Formula	Symmetry	System	Theory	Remark	Defect formation energy [eV]
As2 Ga1 In1	Pm, monoclinic	neutral Ga-site vacancy (V_Ga) (site 4 of 4), 32-atom cell, μ_i = μ_i(pure element)	MACE-MPA-0 (machine-learned potential)	-	2.27
Al2 As3 Ga2 P1	Pm, monoclinic	neutral Al-on-As antisite (Al_As) (site 1 of 3), 32-atom cell, μ_i = μ_i(pure element)	SevenNet-0 (machine-learned potential)	-	1.73
Ge1 Se1 Sn1 Te1	R3m, rhombohedral	neutral Sn-on-Ge antisite (Sn_Ge), 28-atom cell, μ_i = μ_i(pure element)	MACE-MPA-0 (machine-learned potential)	-	-0.31
LaYO3	P3m1	neutral O vacancy (4-fold site), 30-atom cell, from the pure elements	DFT-PBEsol	doubtful: it includes the strain energy of another functional's geometry	6.80
Ni3 Pd2 Pt3 Si4	Pm, monoclinic	neutral Pd-site vacancy (V_Pd) (12-fold site), 24-atom cell, μ_i = μ_i(pure element)	DFT-r2SCAN	doubtful: it includes the strain energy of another functional's geometry	1.74
F1 Li1	I4/mmm, tetragonal	neutral interstitial H atom (H_i), in-plane strain: +0.5% biaxial, plane: (001), cell size: 32 atoms, μ_F at the F-rich limit	PBE+D4	doubtful: it includes the strain energy of another functional's geometry	6.32
Hf2 O16 Si4 Sn1 Zr1	Immm, orthorhombic	neutral Si-site vacancy (V_Si) (site 2 of 2), 24-atom cell, μ_i = μ_i(pure element)	MACE-MPA-0 (machine-learned potential)	-	12.10
B4 Sc1 Ta1	Pmmm, orthorhombic	neutral interstitial C atom (C_i), 24-atom cell, μ_i = μ_i(pure element)	DFT-PBEsol	-	5.71
ε-Fe2N-type W2C	-	neutral C-site vacancy (V_C) (site 1 of 2), C-rich environment, 27 atoms per supercell	DFT-PBE	doubtful: it includes the strain energy of another functional's geometry	0.48
Al2 As2 Ga1 P1	P3m1, trigonal	neutral As-on-Ga antisite (As_Ga), 24-atom cell, μ_i = μ_i(pure element)	DFT-r2SCAN	doubtful: it includes the strain energy of another functional's geometry	2.44
L12 Ag3In	Pm-3m, cubic	neutral interstitial H atom (H_i), In-rich environment, 32 atoms per supercell	MACE-MPA-0 (machine-learned potential)	-	0.58
C2 Ge1 Si1	P-6m2, hexagonal	neutral Ge-site vacancy (V_Ge), 36-atom cell, μ_i = μ_i(pure element)	r²SCAN+rVV10	-	7.54
PtPdSi	F-43m	neutral Si vacancy, 24-atom cell, from the pure elements	DFT-PBE	-	1.95
In3GaP2As2	Pmm2	neutral As vacancy (next to 4 In), 32-atom cell, from the pure elements	DFT-PBE	doubtful: it includes the strain energy of another functional's geometry	1.75
Hg1 S2 Zn1	P3m1, trigonal	neutral Zn-on-Hg antisite (Zn_Hg), 36-atom cell, μ_i = μ_i(pure element)	DFT-r2SCAN	-	-1.69
Cd3 S1 Se2	I-4m2, tetragonal	neutral native Cd interstitial (Cd_i), 30-atom cell, μ_i = μ_i(pure element)	PET-OMat-S (machine-learned potential)	-	1.92
Au1 O2 Y1	P63/mmc, hexagonal	neutral Au-site vacancy (V_Au), (0001) biaxial strain ε = -1.5%, 32-atom cell, relative to the pure elements	SevenNet-0 (machine-learned potential)	-	-0.04
TaWMoP3	Amm2	neutral P vacancy (next to 4 Ta and 2 W), 30-atom cell, from the pure elements	DFT-PBE	doubtful: it includes the strain energy of another functional's geometry	3.42
As1 Ga3 P1 Sb1	P3m1, trigonal	neutral P-on-Ga antisite (P_Ga) (next to 1 P and 3 Sb), 24-atom cell, μ_i = μ_i(pure element)	DFT-PBE	-	1.53
Mo1 Ni1 Pt1	Imm2, orthorhombic	neutral Mo-on-Ni antisite (Mo_Ni), 27-atom cell, μ_i = μ_i(pure element)	DFT-PBEsol	-	1.10
Al3 Ga2 In1 N6	P3m1, trigonal	neutral interstitial H atom (H_i), 36-atom cell, μ_i = μ_i(pure element)	DFT-PBE	doubtful: it includes the strain energy of another functional's geometry	1.96
O6 Te1 Zn3	R3, rhombohedral	neutral Zn-site vacancy (V_Zn) (site 1 of 3), 40-atom cell, μ_i = μ_i(pure element)	DFT-r2SCAN	-	6.19
As2 Ge2 Te5	P-3m1, trigonal	neutral Te-site vacancy (V_Te) (next to 3 As), 36-atom cell, μ_i = μ_i(pure element)	PW91	doubtful: it includes the strain energy of another functional's geometry	1.49
B2 N1 P1	R3m, rhombohedral	neutral B-site vacancy (V_B) (next to 3 N and 1 P), 28-atom cell, μ_i = μ_i(pure element)	DFT (LDA)	-	0.83